Computed values

formula  space group  case  method  remark  result  experiment
cadmium mercury sulfide (Cd₄HgS₅)  R3m  -  PBEsol  -  m_e* 0.07 m₀  -
(010)-oriented tantala surface  Cmmm  6.5 Å thick film  r²SCAN  -  theoretical band gap 2.38 eV  bulk Ta2O5 (phase not stated): band gap 3.9 eV
MnFeCoPd3Ni6  Pm  -  PBEsol  -  density ρ 9.827 g/cm3; ⟨d_NN⟩ 2.480 Å; unit-cell parameter a 5.137 Å; b lattice parameter 3.605 Å; c 8.092 Å; conventional unit cell angle β 108.5 deg  -
(112̄0)-oriented GeSiC surface  P3m1  5.0 Å thick film  PBEsol  -  density of states N(E) averaged over approximately E_F ± 0.2 eV 0.455 states/eV per atom  -
hafnium germanate  F222  -  HSE06@PBE  -  theoretical band gap 4.33 eV  -
(100)-oriented NbPSe surface  Immm  3.4 Å thick film  PBE  -  work function Φ 4.40 eV  -
tungsten molybdenum silicide (W₂MoSi₆)  Fmmm  substitutional Cr impurity at the W site (Cr_W), substitution level 1/6  PBE  -  density of states N(E) averaged over approximately E_F ± 0.4 eV 0.145 states/eV per atom  -
3R-MoSSe  R3m  nanosheet, 2-layer stack  HSE06  -  theoretical minimum direct band gap 1.340 eV  -
HZO  I4₁/a  -  PBEsol  -  theoretical band gap 4.26 eV  -
MnFe₂Co intermetallic  P4mm  (110) surface, 3.9 Å thick film  MEAM (force field)  -  surface energy per unit area 1.93 J m⁻²  -
(0001)-oriented β-tin nitride surface  -  6.9 Å thick film  PBEsol  -  ⟨d_NN⟩ 2.063 Å; film thickness measured between the outermost atomic centers 7.349 Å; shortest interatomic contact 2.046 Å  -
Ga2Al3P5  Cm  Zn substituting for Al (site 1 of 3), 11.1% Zn  r²SCAN  doubtful: the k-mesh, or the interpolation on it, may be too coarse  unit-cell parameter a 12.81 Å; b lattice parameter 3.854 Å; c 9.449 Å  -
GeBiSb₃Te₇  P3m1  substitutional Sn impurity at the Sb site (Sn_Sb) (site 3 of 3), substitution level 1/9  LDA  -  theoretical electronic gap between occupied and empty levels 0.000 eV  -
ilmenite-type MgGeO3  R-3  (0001) surface, 9.2 Å film  RPBE  -  surface energy per unit area 0.74 J m⁻²  -
(101̄0)-oriented cinnabar mercury telluride surface  -  6.9 Å thick film  HSE06@PBE  -  theoretical band gap 1.22 eV  bulk HgTe (phase not stated): band gap 0.0 eV (zero-gap material)
wurtzite aluminum nitride  -  -  HSE06@PBE  -  theoretical band gap 5.54 eV  band gap 6.2 eV (wurtzite, 298 K)
Ag  -  (0001) film, about 7 Å thick, with Ni for the outermost Ag  PBE  -  net magnetization 0.44 μ_B/atom  -
MgCdI3Cl  -  sheet  PBEsol  -  ⟨d_NN⟩ 2.788 Å; thickness between the outermost atoms 3.518 Å; unit-cell parameter a 8.032 Å; b lattice parameter 14.23 Å; mean bond length at the Cl site for 3-fold coordination 2.641 Å; mean bond length at the I site for 3-fold coordination 2.928 Å  -
tantalum tungsten silicide (TaW₂Si₆)  C2/m  -  PBEsol  without LO-TO splitting  highest Γ-point phonon frequency 419 cm^-1  -
galena (PbS)  Fm-3m  Se substituting for S, 1 in 16  PET-OMat-S (machine-learned potential)  -  substitution energy 0.03 eV  -
(100)-oriented Ga₂BAsSb₂ surface  Imm2  5.9 Å thick film  PBEsol  -  density of states N(E) averaged over approximately E_F ± 0.2 eV 0.235 states/eV per atom  -
cobalt nickel silicide (Co₂NiSi₆)  P3̄m1  (112̄0) surface, 5.6 Å thick film  PBEsol  -  density of states N(E) averaged over approximately E_F ± 0.2 eV 0.519 states/eV per atom  -
WMo₂ intermetallic  P3̄m1  substitutional Zr impurity at the W site (Zr_W), substitution level 1/9  AM05  -  density of states N(E) averaged over approximately E_F ± 0.4 eV 0.583 states/eV per atom  -
InAlSbAs  P3m1  -  LDA  -  theoretical band gap 0.00 eV  -
GeSi2  C2/c  (001) surface, 6.5 Å film, hydrogen-capped  HSE06@PBE  -  theoretical minimum direct band gap 1.892 eV  -
CoHf  -  (110) film, about 9 Å thick, with Be for the outermost Hf  PBEsol  -  density of states N(E) averaged over approximately E_F ± 0.2 eV 0.701 states/eV per atom  -
indium gallium antimonide (In₂Ga₃Sb₅)  P1  neutral In vacancy (V_In) (site 1 of 2), cell size N_atoms = 30  HSE03  doubtful: the step to a band edge, which was taken from another method's bands, may not hold here  theoretical electronic gap between occupied and empty levels 0.000 eV  -
Al2NP  P3m1  -  r²SCAN  -  unit-cell parameter a 3.466 Å; c 5.762 Å; density ρ 2.741 g/cm3; ⟨d_NN⟩ 2.023 Å; shortest interatomic contact 1.894 Å  -
Zn2PBr  R3m  sheet, 1 layer  revPBE+D3(BJ)  doubtful: it includes the strain energy of another functional's geometry  ΔH_f -0.31 eV per atom  -
ThAu₂Al₂ intermetallic  Cmme  substitutional Cu impurity at the Au site (Cu_Au) (5-fold site), substitution level 1/12  r²SCAN  -  substitution energy 0.96 eV  -
magnesium cadmium zinc oxide (MgCdZn₆O₈)  Pm  -  r²SCAN  -  V/N 12.4 Å3/atom  -
open-framework silicon (Si24)  -  (001) surface, 6.3 Å thick hydrogen-passivated film  MACE-MPA-0 (machine-learned potential)  -  surface energy referenced to the bulk and molecular H₂ 0.102 J m⁻²  -